DFT results

Crystal & Symmetry & Case & Method & r²SCAN bandgap before the G₀W₀ correction [eV] \\
\hline
Sc$_{3}$VO$_{6}$ & R$\bar{3}$ & start: r²SCAN & DFT (r²SCAN) & 0.74 \\